Calculated properties

| Crystal | Space group | System | Functional | Remark | Result |
|---|---|---|---|---|---|
| BaMo₃Se₃ | P6₃/m | r2SCAN-relaxed structure | LAK | - | vF (Fermi-surface average) 6.14 ×10⁵ m/s |
| solid Ga(Me)3 | - | molecular crystal, space group C2/c, 8 formula units per primitive cell | r2SCAN-D4//rev-vdW-DF2 | the same calculation in rev-vdW-DF2 missed its lab check on differences between like compounds | magnitude of the static lattice energy (vibrations neglected) 58.5 kJ mol⁻¹; heat of sublimation at 298 K 50.7 kJ mol⁻¹; D4 term of the sublimation energy excluding zero-point and thermal effects 27.5 kJ mol⁻¹ |
| 3C-silicon carbide | - | Si-site Cr (Cr_Si), charge +2, defect conc. 1E20 cm-3, w/o free-carrier scattering | r2SCAN + T-matrix and Boltzmann transport | this method missed its lab check on dopants that give free carriers; may not be converged in the phonon mesh | lattice thermal conductivity at 300 K with defect scattering from the mass difference only 341 W/m-K |
| an extra Hf atom in amorphous Ti37Al27C36 | - | relaxed from the largest voids, mean over sites | r²SCAN | not checked against measurements; a learned potential made the glass | solution energy referenced to bulk Hf -0.37 eV |
| amorphous InGaZnO4 of low density (5.53 g/cm³) | - | Zn atom (bonded to 4 O; 2.44 Å from the defect) at an O vacancy holding one H (charge +1; as H on metal; the missing O was bonded to 1 Ga and 2 Zn; nearest metals Ga at 1.7 Å, Zn at 1.8 Å, Zn at 2.4 Å, Zn at 3.3 Å and Zn at 3.4 Å) | LAK on r2SCAN geometries | such values missed their lab check; a learned potential made the glass | ⁶⁷Zn NQCC (C_Q) 27.8 MHz |
| MgO | Fm-3m | Nb on Mg's site, with the pure elements as reservoirs | rev-vdW-DF2 with HSE06 band edges | not checked against measurements | formation energy with the Fermi level at midgap 2.82 eV; lowest-formation-energy charge state at midgap 2 e |
| L12 LaPd3 | Pm-3m | r2SCAN structure | r²SCAN | - | specific Sharvin conductance, (001) plane 0.355 ×10¹⁵ S/m²; specific Sharvin conductance, (110) plane 0.394 ×10¹⁵ S/m²; specific Sharvin conductance, (111) plane 0.420 ×10¹⁵ S/m² |
| gas-phase reaction Mo(O)HCl2 → MoOCl + HCl | - | - | transition-state theory on PBE0-D3(BJ) | not checked against measurements; the saddle lies below the separated products; the products need a change of spin | log10 k∞ (s⁻¹) at 200 °C -11.1; log10 k∞ (s⁻¹) at 300 °C -6.7; log10 k∞ (s⁻¹) at 400 °C -3.7 |